Calculated properties

We ran rev-vdW-DF2 on BaCoGa6 (P4/mmm) (under an applied pressure of 15 GPa) and found that its electronic DOS in a window of about ±0.2 eV centered on the Fermi energy is 0.414 states/eV per atom.

We ran DFT-LDA on RbTlSc2S4 (P-6m2) and found that its volume is 22.1 A^3/atom.

We ran PET-OMat-S (machine-learned potential) on Nb6Pd7 (R-3m) (remark: without LO-TO splitting) and found that its maximum zone-center phonon frequency (no LO-TO splitting) is 306 cm^-1.

We ran DFT (PBEsol) on PbZrSn2O7 (P21/m) and found that its volume is 14.4 A^3/atom.

We ran r²SCAN+D3(BJ) on AgH4WNSe4 (I-4) (in the AgH4WNS4 lattice) and found that its threshold energy for strong absorption (10 per micrometer) is 1.622 eV, its reflectance (589 nm) is 33.11 %, its RI at 589 nm is 2.954, its extinction coefficient k at 589 nm is 1.426, its RI at 193 nm is 1.864 and its extinction coefficient k at 193 nm is 1.182.

When Hf2Zr2SSe7 (P3m1) is calculated with rev-vdW-DF2 (remark: doubtful: the gap is so narrow that the bands may be inverted), the electron effective mass is 0.47 m0.

When La3CuSnSe7 (P6_3) ((0001) in-plane biaxial strain of -1%) is calculated with PET-OMAD-S (machine-learned potential), the volume is 25.7 A^3/atom.

We ran OFR2 on CoPt2Ni (P4/mmm) and found that its volume is 13.0 A^3/atom.

We ran DFT (r2SCAN) on Hf2NiCu3AlGa (P3m1) (under an applied pressure of 2.5 GPa) and found that its a-axis lattice constant is 4.118 Å, its c-axis length is 15.72 Å, its density is 10.11 g/cc, its mean NN distance is 2.503 Å, its minimum first-shell distance around Hf is 2.580 Å and its maximum first-shell Hf–neighbour separation r_max is 3.155 Å.

When PdB2SiO6 (R-3) is calculated with DFT (PBEsol), the volume is 8.7 A^3/atom.

We ran r²SCAN+D3(BJ) on TiSOCl6 (P-1) (under biaxial strain of -3% in the (001) plane, other dimensions fixed) and found that its electron effective mass is 2.59 m0.

We ran rev-vdW-DF2 on LiAuH2S2 (Pm) and found that its hole effective mass (harmonic mean over directions) is 0.351 m0.

When Mg4HgS4Te (Cm) is calculated with DFT (PBEsol), the volume is 24.7 A^3/atom.

We ran HSE06+D3(BJ) on CH3N3O2Se (P-1) and found that its calculated band gap E_g is 4.92 eV.

When LuCu6Se8 (Fm-3m) is calculated with hybrid DFT (HSE06), the formation energy per atom is -0.35 eV per atom.

We ran B1WC on C14H18Br2N2Pd (P-1) and found that its calculated direct band gap is 3.653 eV.

When Co2AgCu (Cm) is calculated with EAM (force field), the Hill shear modulus is 40.89 GPa, the aggregate Young's modulus Y (VRH) is 111.4 GPa, the ω_max(Γ) of the simulation cell is 274.3 cm^-1, the configurational energy (P4mm ordering taken as zero) is 4.506 meV per atom, the Voigt-Reuss-Hill Poisson ratio ν_VRH is 0.363 and the longitudinal sound speed in the polycrystalline material is 4.551 km s⁻¹.

We ran PET-MAD-S 1.6 (machine-learned potential) on NbVSe5 (P4/nmm) and found that its Hill shear modulus is 12.71 GPa, its aggregate Young's modulus Y (VRH) is 33.54 GPa, its C11 is 81.35 GPa, its C12 is 20.61 GPa, its C13 is 18.16 GPa and its C33 is 31.76 GPa.

When Hf3Co2Ga3 (P-62m) (in the Ti3Co2Ga3 lattice) is calculated with DFT (PBEsol), the electronic DOS in a window of about ±0.2 eV centered on the Fermi energy is 0.437 states/eV per atom.

We ran DFT (r2SCAN) on PbMgS2 (P3m1) and found that its a-axis lattice constant is 4.081 Å, its c-axis length is 7.807 Å, its density is 4.359 g/cc, its mean NN distance is 2.544 Å, its minimum first-shell distance around Pb is 2.747 Å and its maximum first-shell Pb–neighbour separation r_max is 2.747 Å.

When Sc6CN2 (C2/m) is calculated with MACE-MPA-0 (machine-learned potential) (remark: without LO-TO splitting), the maximum zone-center phonon frequency (no LO-TO splitting) is 492 cm^-1.

When AgCuHgSnSe4 (Ama2) is calculated with DFT (r2SCAN), the formation energy per atom is -0.26 eV per atom.

When BaBi2ZrO6 (R3) is calculated with MACE-MPA-0+D3(BJ) (machine-learned potential), the volume is 16.7 A^3/atom.

When A-Gd2O3 is calculated with HSE06+BSE (remark: doubtful), the E_b^exc of the direct-exciton ground state is 0.786 eV and the refractive index n at 589 nm with electron-hole interaction is 2.098. Measurements on Gd2O3 (cubic, Ia-3) find a refractive index of 1.96 (single crystal, at 589 nm, 298 K).

When Hf5IrIn4 (P4/mmm) is calculated with DFT (r2SCAN), the electronic DOS in a window of about ±0.2 eV centered on the Fermi energy is 0.633 states/eV per atom.

When Nb2MoSi2 (P4/mbm) is calculated with PET-OMat-S (machine-learned potential), the C44 is 131.7 GPa, the Voigt-Reuss-Hill Poisson ratio ν_VRH is 0.265, the longitudinal sound speed in the polycrystalline material is 6.953 km s⁻¹, the transverse acoustic velocity v_T in polycrystalline form is 3.933 km s⁻¹ and the elastic Debye temperature θ_D is 521.7 K.

We ran DFT (r2SCAN) on InSbO4 (Cmmm) and found that its Hill shear modulus is 83.88 GPa, its aggregate Young's modulus Y (VRH) is 219.0 GPa, its Voigt-Reuss-Hill Poisson ratio ν_VRH is 0.305, its longitudinal sound speed in the polycrystalline material is 6.664 km s⁻¹, its transverse acoustic velocity v_T in polycrystalline form is 3.527 km s⁻¹ and its elastic Debye temperature θ_D is 508.0 K.

We ran DFT (r2SCAN) on Sr3PtIn3Sn2 (P-62m) (uniaxial strain ε = -1% along [0001]) and found that its a-axis lattice constant is 7.840 Å, its c-axis length is 4.683 Å, its density is 6.928 g/cc, its mean NN distance is 3.058 Å, its minimum first-shell distance around Pt is 2.952 Å and its maximum first-shell Pt–neighbour separation r_max is 3.169 Å.

We ran PBEsol+DMFT on V2CSb (P6_3/mmc) (in the Ti2CSb lattice) and found that its largest long-lived d-shell local moment in the paramagnetic state is 0.287 μ_B, its largest instantaneous d-shell magnetic moment is 1.849 μ_B and its quasiparticle mass enhancement is 1.283.

When Tm3Mn3B (I4_1/amd) is calculated with DFT (PBE), the volume is 19.3 A^3/atom.

We ran rVV10 on C4H4GaI3N2 (P-1) ((001) in-plane biaxial strain of -0.8%) (remark: doubtful) and found that its electron effective mass is 5.69 m0.

When Ag2ZnF4 (I4/mmm) is calculated with GW (G0W0 from HSE06), the calculated band gap E_g is 4.45 eV.